Computed values

Crystal, Symmetry, Case, Method, Remark, Substitutional energy [eV]
monoclinic ordered W0.75Mo0.25, No. 12, "Pb_Mo center, 1 out of 8", HSE06 hybrid DFT, doubtful, 2.8
tetragonal RuRhPt2Al4, No. 99, "Au_Ru center, 1 out of 4", DFT (PBEsol), -, 1.2
tetragonal Ti2Ru, No. 123, "Ag_Ru center, 1 out of 8", DFT (PBEsol), -, 2.1
cubic Ba2MgRuO6, No. 225, "Sn_Mg center, 1 out of 4", BEEF-vdW, not the ground state; doubtful: it includes the strain energy of another functional's geometry, 1.6
trigonal Cd2HgSSe2, No. 156, "As_Se center (next to 1 Cd and 3 Hg), 1 out of 8", GAM, -, 1.4
tetragonal Ni9Ge2As, No. 123, "In_Ge center, 1 out of 8", r²SCAN+SOC, -, 0.8
InBi, P63mc, "Sn substituting for Bi, 1 in 18", mBEEF, -, 0.3
Cd2HgSeTe2, P3m1, "Cl substituting for Se (site 1 of 2), 1 in 6", HSE06 hybrid DFT, doubtful: it includes the strain energy of another functional's geometry, 0.6
trigonal TaNbW2Co8, No. 156, "Ni_Co center (site 2 of 4), 1 out of 24", DFT (PBEsol), "doubtful: the cells may be in different spin or electronic states, so their differences needn't come from the stated change", 0.1
BeHg5Te6, Cm, "Ga substituting for Hg (site 1 of 3), 1 in 15", r2SCAN meta-GGA, -, 0.2
thortveitite (Sc2Si2O7), -, "Ta_Sc center, 1 out of 6", PET-OMat-S (machine-learned potential), -, 5.0
trigonal In2Ga4As3Sb3, No. 157, "Sn_As center, 1 out of 9", r2SCAN meta-GGA, -, 1.4
orthorhombic ordered Si0.5Ge0.125Sn0.375, No. 25, "Co_Si center (site 3 of 3), 1 out of 16", HSE06 hybrid DFT, doubtful: it includes the strain energy of another functional's geometry, 1.4
tetragonal Pd4CuIn3, No. 123, "Pt_Pd center (8-fold site), 1 out of 16", DFT (PBEsol), -, 0.2
orthorhombic La2ScPd4Si3, No. 21, "Ga_Si center (5-fold site), 1 out of 9", r2SCAN meta-GGA, -, 0.2
trigonal HfSnSe2Te2, No. 156, "I_Te center (next to 3 Sn), 1 out of 8", DFT-LDA, doubtful: it includes the strain energy of another functional's geometry, -1.2
tetragonal YRuIrB2, No. 119, "Pt_Ru center, 1 out of 5", DFT-LDA, doubtful: it includes the strain energy of another functional's geometry, -0.4
trigonal GeBrAt, No. 156, "I_At center, 1 out of 9", optPBE-vdW, doubtful: it includes the strain energy of another functional's geometry, -0.3
BiTe, P-3m1, "Y substituting for Bi (site 3 of 3), 1 in 18", MACE-MPA-0 (machine-learned potential), doubtful: it includes the strain energy of another functional's geometry, -0.6
RuAl2, I4/mmm, "Hg substituting for Al, 1 in 18", DFT (PBEsol), doubtful, 2.1
YScSe2, P4/mmm, "P substituting for Se (next to 2 Sc and 4 Y), 1 in 16", DFT-LDA, doubtful: it includes the strain energy of another functional's geometry, -0.2
monoclinic Ti2Mo3Si3, No. 15, "Mn_Ti center, 1 out of 8", r2SCAN meta-GGA, -, 1.2
cubic SrPt4In, No. 216, "Al_In center, 1 out of 4", vdW-DF3-opt2, doubtful: it includes the strain energy of another functional's geometry, 0.2
Zr3VN4, R-3m, "Ti substituting for V, 1 in 4", PET-OMat-S (machine-learned potential), -, -1.5